Relaxed structures from a DFT study of Mo on C's site in C (Fd-3m)

They can include metastable forms and reference structures, such as a clean host or a free molecule. Learned potentials proposed many of the starting structures, and made any amorphous part.

A periodic cell (C255Mo, charge +1, net moment 1 μB), relaxed in DD-r2SCAN (17.3% exact exchange):
256
Lattice="-7.0916 7.0916 7.0916 7.0916 -7.0916 7.0916 7.0916 7.0916 -7.0916" pbc="T T T"
C 7.09 7.09 -7.089
C 6.201 6.202 -6.2
C 7.086 5.322 -5.317
C 5.317 7.091 -5.316
C 6.203 4.432 -4.431
C 4.433 6.206 -4.43
C 3.548 3.547 -3.545
C 7.089 3.547 -3.546
C 5.318 5.319 -3.546
C 3.552 7.098 -3.545
C 2.664 2.663 -2.657
C 4.434 4.432 -2.66
C 7.973 4.436 -2.663
C 2.671 6.219 -2.659
C 6.204 6.206 -2.661
C 4.435 7.98 -2.66
C 2.661 9.75 -2.66
C 3.547 1.774 -1.774
C 5.319 3.54 -1.779
C 8.861 3.548 -1.774
C 1.787 3.557 -1.768
C 3.55 5.322 -1.774
C 7.09 5.316 -1.777
C 1.778 7.099 -1.772
C 5.319 7.091 -1.775
C 3.547 8.866 -1.774
C 10.605 1.762 -1.741
C 2.661 0.89 -0.887
C 6.203 0.888 -0.889
C 9.723 0.879 -0.859
C 13.289 0.884 -0.875
C 0.913 2.668 -0.859
C 4.433 2.658 -0.889
C 7.975 2.656 -0.887
C 2.667 4.437 -0.882
C 6.205 4.419 -0.899
C 0.892 6.219 -0.88
C 4.435 6.202 -0.891
C 2.66 7.982 -0.888
C 6.207 7.975 -0.892
C 3.544 0.007 -0.005
C 7.088 0.003 0
C 10.632 -0.011 0.015
C 1.784 1.776 0.012
C 5.318 1.773 -0.002
C 8.852 1.771 0.012
C 3.548 3.543 0
C 7.092 3.539 -0.005
C 0.005 3.557 0.015
C 1.776 5.323 0.003
C 5.321 5.294 -0.021
C 0 7.099 0.006
C 3.546 7.09 -0.002
C 7.096 7.081 -0.015
C 1.761 8.867 -0.011
C 6.209 6.157 0.846
C 2.652 -0.873 0.88
C 6.203 -0.875 0.882
C 9.746 -0.891 0.895
C 0.885 0.89 0.889
C 4.431 0.891 0.884
C 7.972 0.887 0.892
C 11.521 0.883 0.892
C -0.885 2.663 0.892
C 2.665 2.659 0.892
C 6.205 2.656 0.884
C 9.751 2.656 0.889
C 0.89 4.437 0.895
C 4.433 4.422 0.882
C 7.984 4.419 0.88
C -0.887 6.219 0.899
C 2.661 6.205 0.889
C 0.884 7.982 0.888
C 4.439 7.975 0.875
C -0.888 9.75 0.889
C 2.631 9.759 0.859
C 0.878 11.529 0.883
C 5.332 7.025 1.722
C 3.514 8.876 1.742
C 7.094 -1.758 1.77
C 10.638 -1.776 1.778
C 3.535 -1.747 1.763
C 1.767 0.007 1.772
C 5.317 0.008 1.771
C 8.864 0.003 1.776
C -0.002 1.774 1.775
C 3.547 1.774 1.775
C 7.089 1.772 1.775
C 10.638 1.772 1.775
C -1.773 3.547 1.776
C 1.773 3.543 1.776
C 5.319 3.538 1.771
C 8.869 3.539 1.772
C -0.002 5.322 1.778
C 3.542 5.305 1.77
C 7.101 5.293 1.763
C -1.772 7.098 1.779
C 1.77 7.09 1.774
C -0.002 8.866 1.774
C -1.775 10.632 1.779
C 1.757 10.649 1.768
C 6.37 7.768 2.494
C 9.755 -2.655 2.663
C 2.618 -2.611 2.655
C 6.207 -2.627 2.657
C 0.873 -0.873 2.659
C 4.428 -0.871 2.656
C 7.982 -0.875 2.661
C -0.89 0.889 2.661
C 2.656 0.891 2.659
C 6.204 0.89 2.66
C 9.753 0.888 2.661
C -2.657 2.657 2.661
C 0.884 2.658 2.661
C 4.432 2.656 2.66
C 7.98 2.656 2.659
C -0.888 4.432 2.662
C 2.654 4.422 2.661
C 6.208 4.418 2.656
C -2.658 6.206 2.66
C 0.881 6.202 2.663
C 4.429 6.173 2.657
C 8.018 6.157 2.655
C -0.888 7.98 2.662
C 2.648 7.975 2.667
C -2.659 9.749 2.662
C 0.88 9.755 2.658
C 3.494 -3.478 3.532
C 5.318 -1.751 3.546
C 1.751 -1.748 3.544
C 8.885 -1.748 3.549
C -0.007 0.006 3.545
C 3.543 0.008 3.545
C 7.093 0.008 3.547
C -1.774 1.773 3.546
C 1.77 1.773 3.546
C 5.318 1.773 3.546
C 8.866 1.773 3.546
C -3.54 3.54 3.545
C -0.007 3.54 3.547
C 3.543 3.538 3.547
C 7.093 3.538 3.545
C -1.774 5.319 3.546
C 1.751 5.294 3.549
C 5.318 5.297 3.546
C 8.885 5.294 3.544
C 7.142 7.025 3.532
C -3.544 7.091 3.545
C -0.003 7.091 3.547
C -1.774 8.865 3.546
C 1.765 8.865 3.546
C 7.142 -3.478 3.56
C 3.494 7.025 3.56
C 4.429 -2.627 4.435
C 8.018 -2.611 4.437
C 2.654 -0.875 4.431
C 6.208 -0.871 4.436
C 0.884 0.888 4.431
C 4.432 0.89 4.432
C 7.98 0.891 4.433
C -0.89 2.657 4.432
C 2.656 2.656 4.433
C 6.204 2.656 4.432
C -2.659 4.432 4.431
C 0.873 4.419 4.433
C 4.428 4.418 4.436
C 7.982 4.422 4.431
C -4.428 6.202 4.429
C -0.889 6.206 4.432
C 2.618 6.157 4.437
C 6.207 6.173 4.435
C -2.659 7.98 4.43
C 0.88 7.975 4.435
C -0.888 9.749 4.43
C 2.648 9.754 4.426
C 6.37 -4.222 4.598
C 4.266 7.768 4.598
C 3.542 -1.758 5.322
C 7.101 -1.747 5.329
C 1.773 0.003 5.316
C 5.319 0.008 5.321
C -0.002 1.772 5.317
C 3.547 1.772 5.317
C 7.089 1.774 5.317
C -1.774 3.547 5.316
C 1.767 3.539 5.32
C 5.317 3.538 5.321
C 8.864 3.543 5.316
C -3.545 5.322 5.314
C -0.005 5.316 5.318
C 3.535 5.293 5.329
C 7.094 5.305 5.322
C -5.317 7.09 5.318
C -1.775 7.098 5.313
C 1.757 7.081 5.324
C -0.002 8.864 5.318
C 7.122 -5.307 5.35
C 5.332 -3.478 5.37
C 5.304 7.025 5.37
C 4.439 -4.429 6.217
C 2.661 -2.658 6.203
C 6.209 -2.611 6.246
C 0.89 -0.891 6.197
C 4.433 -0.875 6.21
C 2.665 0.887 6.2
C 6.205 0.891 6.208
C -2.662 2.663 6.2
C 0.885 2.656 6.203
C 4.431 2.656 6.208
C 7.972 2.659 6.2
C -4.437 4.437 6.197
C -0.891 4.436 6.201
C 2.652 4.419 6.212
C 6.203 4.422 6.21
C -2.66 6.219 6.193
C 0.878 6.2 6.209
C 4.427 6.157 6.246
C 7.975 6.205 6.203
C 5.318 -5.318 7.099
C 3.546 -3.544 7.095
C 1.776 -1.776 7.089
C 5.321 -1.748 7.113
C 3.548 0.003 7.092
C -1.773 1.773 7.085
C 1.784 1.771 7.08
C 5.318 1.773 7.094
C -0.001 3.548 7.089
C 3.544 3.539 7.097
C 7.088 3.543 7.092
C -3.552 3.557 7.077
C -5.323 5.323 7.089
C -1.776 5.344 7.071
C 1.769 5.315 7.095
C 5.316 5.294 7.113
C -2.664 4.481 7.938
C 4.435 -2.655 7.983
C 2.667 -0.891 7.974
C 0.913 0.879 7.951
C 4.433 0.888 7.981
C -0.894 2.663 7.967
C 2.661 2.656 7.979
C 0.883 4.433 7.981
C 4.431 4.419 7.991
C 0.031 1.762 8.833
C -1.788 3.613 8.814
C 3.55 -1.776 8.866
C 1.787 -0.011 8.86
C 3.547 1.772 8.866
C 1.775 3.548 8.866
C -2.826 2.869 9.586
C 2.664 0.883 9.749
C 2.671 -2.672 9.751
C 0.897 2.663 9.758
Mo -1.774 1.773 10.638
C 1.779 1.773 10.638
C 0.897 0.884 11.517

A periodic cell (C255Mo, net moment 2 μB), relaxed in DD-r2SCAN (17.3% exact exchange):
256
Lattice="-7.0916 7.0916 7.0916 7.0916 -7.0916 7.0916 7.0916 7.0916 -7.0916" pbc="T T T"
C 6.201 6.203 -6.2
C 7.085 5.322 -5.318
C 5.316 7.091 -5.315
C 6.202 4.432 -4.431
C 4.432 6.205 -4.43
C 3.548 3.546 -3.544
C 7.087 3.546 -3.547
C 5.318 5.319 -3.545
C 3.55 7.097 -3.544
C 2.666 2.662 -2.656
C 4.433 4.432 -2.66
C 7.972 4.434 -2.662
C 2.67 6.217 -2.659
C 6.203 6.205 -2.661
C 4.433 7.98 -2.661
C 3.548 1.774 -1.772
C 7.087 1.772 -1.772
C 5.319 3.54 -1.778
C 8.859 3.545 -1.773
C 1.791 3.555 -1.763
C 3.55 5.322 -1.773
C 7.09 5.315 -1.778
C 1.775 7.097 -1.773
C 5.319 7.091 -1.776
C 3.544 8.866 -1.776
C 10.586 1.75 -1.723
C 2.663 0.89 -0.884
C 6.202 0.887 -0.886
C 4.433 2.659 -0.886
C 7.972 2.656 -0.884
C 2.669 4.438 -0.881
C 6.204 4.421 -0.898
C 0.891 6.215 -0.881
C 4.434 6.203 -0.891
C 2.656 7.981 -0.891
C 9.709 0.883 -0.846
C 0.926 2.663 -0.846
C -0.002 0.001 0.004
C 3.545 0.006 -0.003
C 7.085 0 0.004
C 10.627 -0.01 0.019
C 1.793 1.777 0.021
C 5.318 1.773 0
C 8.843 1.769 0.021
C 3.55 3.545 0.004
C 7.09 3.54 -0.003
C 0.008 3.555 0.019
C 1.776 5.323 0.005
C 5.322 5.298 -0.02
C -0.002 7.097 0.004
C 3.545 7.092 -0.004
C 1.751 8.869 -0.02
C 6.207 6.165 0.846
C 2.618 9.754 0.846
C 2.653 -0.876 0.881
C 6.201 -0.881 0.885
C 9.744 -0.892 0.897
C 0.888 0.89 0.892
C 4.432 0.889 0.887
C 7.965 0.886 0.898
C 11.52 0.883 0.894
C -0.885 2.662 0.894
C 2.67 2.659 0.898
C 6.203 2.657 0.887
C 9.748 2.656 0.892
C 0.891 4.438 0.897
C 4.434 4.427 0.885
C 7.982 4.422 0.881
C -0.888 6.217 0.898
C 2.661 6.208 0.89
C 0.88 7.981 0.885
C 4.433 7.98 0.873
C 0.875 11.529 0.881
C 5.34 7.042 1.723
C 3.495 8.887 1.723
C 3.535 -1.754 1.764
C 7.09 -1.769 1.774
C 10.637 -1.777 1.779
C 1.768 0.006 1.774
C 5.316 0.003 1.773
C 8.86 0 1.779
C -0.001 1.774 1.777
C 3.55 1.774 1.779
C 7.085 1.771 1.779
C 10.636 1.772 1.777
C -1.773 3.546 1.777
C 1.775 3.545 1.779
C 5.319 3.542 1.773
C 8.867 3.54 1.774
C -0.002 5.322 1.779
C 3.545 5.315 1.774
C 7.1 5.3 1.764
C -1.773 7.097 1.779
C 1.768 7.092 1.774
C -0.004 8.866 1.773
C -1.775 10.632 1.779
C 1.753 10.647 1.764
C 9.755 -2.657 2.663
C 2.618 -2.619 2.656
C 6.202 -2.646 2.662
C 0.874 -0.875 2.66
C 4.428 -0.879 2.657
C 7.979 -0.881 2.663
C -0.89 0.889 2.661
C 2.658 0.889 2.66
C 6.202 0.888 2.662
C 9.75 0.887 2.662
C -2.658 2.657 2.661
C 0.885 2.659 2.662
C 4.433 2.658 2.662
C 7.977 2.657 2.66
C -0.888 4.432 2.662
C 2.656 4.427 2.663
C 6.207 4.425 2.657
C -2.658 6.205 2.66
C 0.88 6.203 2.663
C 4.433 6.192 2.662
C -0.889 7.98 2.662
C 2.645 7.98 2.662
C -2.659 9.749 2.662
C 0.878 9.754 2.657
C 3.495 -3.496 3.524
C 1.751 -1.752 3.542
C 5.318 -1.764 3.546
C -0.006 0.005 3.545
C 3.544 0.003 3.545
C 7.091 0.003 3.547
C -1.774 1.773 3.546
C 1.772 1.773 3.546
C 5.318 1.773 3.546
C 8.863 1.773 3.546
C -3.542 3.54 3.545
C -0.006 3.54 3.548
C 3.544 3.542 3.547
C 7.091 3.542 3.545
C -1.774 5.319 3.546
C 5.318 5.31 3.546
C -3.544 7.091 3.545
C -0.004 7.091 3.547
C -1.774 8.864 3.546
C 1.763 8.864 3.546
C 7.14 -3.496 3.569
C 8.884 -1.752 3.55
C 1.751 5.298 3.55
C 3.495 7.042 3.569
C 4.433 -2.646 4.43
C 8.017 -2.619 4.436
C 2.656 -0.881 4.429
C 6.207 -0.879 4.436
C 0.885 0.887 4.43
C 4.433 0.888 4.43
C 7.977 0.889 4.432
C -0.89 2.657 4.431
C 2.658 2.657 4.432
C 6.202 2.658 4.43
C 9.75 2.659 4.43
C -2.66 4.432 4.43
C 0.874 4.421 4.433
C 4.428 4.425 4.436
C 7.979 4.427 4.429
C -4.428 6.203 4.429
C -0.89 6.205 4.432
C 2.618 6.165 4.436
C 6.202 6.192 4.43
C -2.659 7.98 4.43
C 0.878 7.975 4.436
C -0.889 9.749 4.43
C 2.645 9.749 4.43
C 6.388 -4.248 4.617
C 4.247 7.794 4.617
C 3.545 -1.769 5.318
C 7.1 -1.754 5.329
C 1.775 0 5.314
C 5.319 0.003 5.319
C -0.001 1.772 5.316
C 3.55 1.771 5.314
C 7.085 1.774 5.314
C -1.775 3.546 5.316
C 1.768 3.54 5.319
C 5.316 3.542 5.319
C 8.86 3.545 5.314
C -3.546 5.322 5.314
C -0.007 5.315 5.319
C 3.535 5.3 5.329
C 7.09 5.315 5.318
C -5.316 7.092 5.318
C -1.775 7.097 5.314
C 1.753 7.082 5.329
C 7.14 -5.296 5.369
C 5.34 -3.496 5.369
C 5.295 7.042 5.369
C 6.202 -6.203 6.219
C 4.433 -4.435 6.219
C 2.661 -2.662 6.203
C 6.207 -2.619 6.246
C 0.891 -0.892 6.195
C 4.434 -0.881 6.208
C -0.885 0.883 6.198
C 2.67 0.886 6.194
C 6.203 0.889 6.205
C -2.663 2.662 6.198
C 0.888 2.656 6.2
C 4.432 2.657 6.205
C 7.965 2.659 6.194
C -4.439 4.438 6.195
C -0.891 4.434 6.201
C 2.653 4.422 6.211
C 6.201 4.427 6.208
C -2.66 6.217 6.194
C 0.875 6.2 6.211
C 4.428 6.165 6.246
C 5.318 -5.319 7.101
C 3.545 -3.547 7.096
C 1.776 -1.777 7.088
C 5.322 -1.752 7.113
C 0.008 -0.01 7.073
C 3.55 0 7.088
C -1.774 1.773 7.083
C 1.792 1.769 7.071
C 5.318 1.773 7.092
C -0.002 3.545 7.088
C 3.545 3.54 7.096
C 7.085 3.545 7.088
C -3.557 3.555 7.073
C -5.324 5.323 7.088
C -1.778 5.339 7.071
C 1.767 5.314 7.096
C 5.313 5.298 7.113
C 0.926 0.883 7.938
C -2.664 4.473 7.938
C 4.434 -2.657 7.984
C 2.669 -0.892 7.973
C 4.433 0.887 7.979
C -0.89 2.657 7.965
C 2.663 2.656 7.976
C 6.202 2.659 7.979
C 0.883 4.429 7.981
C 4.431 4.421 7.99
C 0.049 1.75 8.815
C -1.796 3.596 8.815
C 3.55 -1.777 8.865
C 1.791 -0.01 8.855
C 3.548 1.772 8.865
C 1.776 3.545 8.866
C -0.704 0.702 9.567
C -2.844 2.843 9.567
C 0.926 -0.927 9.748
C 2.666 0.883 9.748
C 2.67 -2.671 9.751
C 0.899 2.657 9.754
C 1.793 -1.794 10.634
C 0.049 -0.05 10.615
Mo -1.774 1.773 10.638
C 1.781 1.773 10.638
C 0.899 0.889 11.522
C 0.883 -0.884 13.295

A periodic cell (C255Mo, charge -1, net moment 1 μB), relaxed in DD-r2SCAN (17.3% exact exchange):
256
Lattice="-7.0916 7.0916 7.0916 7.0916 -7.0916 7.0916 7.0916 7.0916 -7.0916" pbc="T T T"
C 6.2 6.202 -6.201
C 7.085 5.323 -5.318
C 5.316 7.091 -5.316
C 6.202 4.432 -4.431
C 4.432 6.206 -4.43
C 6.201 7.981 -4.431
C 3.546 3.546 -3.544
C 7.089 3.546 -3.547
C 5.318 5.319 -3.545
C 3.551 7.098 -3.544
C 7.084 7.098 -3.547
C 2.662 2.662 -2.657
C 4.433 4.432 -2.66
C 7.973 4.435 -2.663
C 2.672 6.219 -2.659
C 6.203 6.206 -2.661
C 4.434 7.981 -2.66
C 2.66 9.75 -2.66
C 3.546 1.774 -1.773
C 5.319 3.539 -1.779
C 8.862 3.545 -1.776
C 1.788 3.556 -1.764
C 3.551 5.323 -1.773
C 7.09 5.315 -1.778
C 1.777 7.099 -1.772
C 5.319 7.091 -1.774
C 3.546 8.866 -1.774
C 10.595 1.749 -1.731
C 2.661 0.89 -0.886
C 6.203 0.888 -0.888
C 13.289 0.888 -0.88
C 4.433 2.658 -0.888
C 7.974 2.656 -0.886
C 2.668 4.437 -0.881
C 6.204 4.419 -0.899
C 0.891 6.217 -0.88
C 4.435 6.202 -0.89
C 2.658 7.981 -0.889
C 6.206 7.975 -0.89
C 9.714 0.885 -0.85
C 0.921 2.66 -0.85
C 3.544 0.007 -0.005
C 7.085 0.001 0.003
C 10.628 -0.011 0.017
C 14.179 0.001 0.002
C 1.79 1.778 0.019
C 5.318 1.773 -0.001
C 8.845 1.768 0.019
C 3.55 3.545 0.003
C 7.091 3.539 -0.005
C 0.007 3.556 0.017
C 1.777 5.324 0.005
C 5.323 5.294 -0.022
C 0 7.099 0.006
C 3.548 7.093 -0.001
C 7.099 7.081 -0.016
C 1.753 8.869 -0.018
C 6.206 6.159 0.845
C 2.652 -0.875 0.881
C 6.201 -0.88 0.884
C 9.745 -0.891 0.896
C 0.886 0.89 0.89
C 4.431 0.889 0.886
C 7.967 0.887 0.897
C 11.521 0.884 0.891
C -0.886 2.662 0.891
C 2.668 2.658 0.897
C 6.204 2.657 0.886
C 9.749 2.656 0.89
C 0.89 4.437 0.896
C 4.434 4.425 0.884
C 7.983 4.42 0.881
C -0.888 6.219 0.9
C 2.662 6.207 0.891
C 0.882 7.981 0.886
C 4.438 7.979 0.881
C -0.889 9.75 0.888
C 2.622 9.752 0.851
C 0.876 11.529 0.882
C 5.346 7.035 1.724
C 3.504 8.888 1.732
C 3.534 -1.751 1.763
C 7.089 -1.767 1.775
C 10.637 -1.777 1.779
C 1.766 0.007 1.773
C 5.316 0.004 1.772
C 8.86 0.001 1.778
C -0.002 1.774 1.775
C 3.549 1.774 1.778
C 7.086 1.771 1.778
C 10.637 1.771 1.775
C -1.773 3.546 1.775
C 1.775 3.545 1.778
C 5.319 3.541 1.772
C 8.869 3.539 1.773
C -0.001 5.323 1.779
C 3.546 5.313 1.775
C 7.101 5.297 1.763
C -1.772 7.098 1.78
C 1.771 7.093 1.777
C -0.003 8.866 1.774
C -1.776 10.631 1.78
C 1.755 10.648 1.765
C 6.384 7.791 2.48
C 9.754 -2.656 2.663
C 2.617 -2.613 2.658
C 6.201 -2.644 2.662
C 0.872 -0.873 2.66
C 4.428 -0.878 2.657
C 7.98 -0.88 2.663
C 2.657 0.889 2.66
C 6.202 0.889 2.662
C 9.751 0.888 2.661
C -2.658 2.657 2.661
C 0.884 2.658 2.661
C 4.433 2.657 2.662
C 7.978 2.657 2.66
C -0.889 4.432 2.662
C 2.655 4.425 2.663
C 6.207 4.423 2.657
C -2.659 6.206 2.661
C 0.881 6.202 2.663
C 4.434 6.19 2.662
C 8.018 6.159 2.658
C -0.888 7.981 2.663
C 2.653 7.979 2.666
C -2.66 9.748 2.663
C 0.881 9.754 2.658
C 3.495 -3.489 3.518
C 5.318 -1.762 3.546
C 1.749 -1.749 3.541
C 3.544 0.004 3.545
C 7.091 0.004 3.548
C -1.774 1.773 3.546
C 1.771 1.773 3.546
C 5.318 1.773 3.546
C 8.865 1.773 3.546
C -3.54 3.539 3.545
C -0.008 3.539 3.548
C 3.544 3.541 3.548
C 7.091 3.541 3.545
C -1.774 5.319 3.546
C 5.318 5.308 3.546
C 8.886 5.294 3.541
C 7.14 7.035 3.518
C -3.545 7.091 3.545
C -0.003 7.091 3.548
C -1.774 8.865 3.546
C 1.769 8.865 3.546
C 7.14 -3.489 3.574
C 8.886 -1.749 3.552
C 1.749 5.294 3.552
C 3.495 7.035 3.574
C 4.434 -2.644 4.43
C 8.018 -2.613 4.434
C 2.655 -0.88 4.43
C 6.207 -0.878 4.436
C 0.884 0.888 4.431
C 4.433 0.889 4.431
C 7.978 0.889 4.432
C -0.891 2.657 4.432
C 2.657 2.657 4.432
C 6.202 2.657 4.431
C -2.659 4.432 4.431
C 0.872 4.419 4.432
C 4.428 4.423 4.436
C 7.98 4.425 4.43
C -4.429 6.202 4.429
C -0.889 6.206 4.432
C 2.617 6.159 4.434
C 6.201 6.19 4.43
C -2.66 7.981 4.43
C 0.881 7.975 4.435
C -0.888 9.748 4.43
C 2.653 9.75 4.426
C 6.384 -4.245 4.613
C 4.251 7.791 4.613
C 3.546 -1.767 5.318
C 7.101 -1.751 5.33
C 1.775 0.001 5.314
C 5.319 0.004 5.32
C -0.002 1.771 5.318
C 3.549 1.771 5.315
C 7.086 1.774 5.315
C -1.775 3.546 5.317
C 1.766 3.539 5.32
C 5.316 3.541 5.32
C 8.86 3.545 5.314
C -3.547 5.323 5.313
C -0.007 5.315 5.319
C 3.534 5.297 5.33
C 7.089 5.313 5.318
C -1.776 7.098 5.312
C 1.755 7.081 5.328
C -0.003 8.863 5.318
C 7.132 -5.295 5.36
C 5.346 -3.489 5.369
C 5.289 7.035 5.369
C 4.438 -4.433 6.211
C 2.662 -2.662 6.202
C 6.206 -2.613 6.247
C 0.89 -0.891 6.196
C 4.434 -0.88 6.209
C 2.668 0.887 6.195
C 6.204 0.889 6.206
C -2.663 2.662 6.202
C 0.886 2.656 6.203
C 4.431 2.657 6.206
C 7.967 2.658 6.195
C -4.438 4.437 6.196
C -0.891 4.435 6.201
C 2.652 4.42 6.212
C 6.201 4.425 6.209
C -2.66 6.219 6.192
C 0.876 6.2 6.21
C 4.429 6.159 6.247
C 7.973 6.207 6.202
C 5.318 -5.319 7.095
C 3.548 -3.547 7.093
C 1.777 -1.778 7.087
C 5.323 -1.749 7.115
C 3.55 0.001 7.089
C -1.774 1.773 7.09
C 1.79 1.768 7.074
C 5.318 1.773 7.093
C -0.005 3.545 7.091
C 3.544 3.539 7.097
C 7.085 3.545 7.089
C -3.555 3.556 7.075
C -5.325 5.324 7.087
C -1.779 5.343 7.069
C 1.767 5.314 7.097
C 5.312 5.294 7.115
C 0.921 0.885 7.942
C -2.662 4.478 7.937
C 4.435 -2.656 7.983
C 2.668 -0.891 7.974
C 4.433 0.888 7.98
C -0.894 2.658 7.973
C 2.661 2.656 7.978
C 0.881 4.43 7.982
C 4.431 4.419 7.992
C 0.04 1.749 8.824
C -1.802 3.603 8.815
C 3.551 -1.777 8.865
C 1.788 -0.011 8.857
C 3.546 1.771 8.866
C 1.773 3.545 8.868
C -2.841 2.846 9.571
C 2.662 0.884 9.749
C 2.672 -2.673 9.752
C 0.891 2.658 9.758
Mo -1.774 1.773 10.638
C 1.774 1.773 10.638
C 0.891 0.888 11.518
C 1.773 0.001 12.407
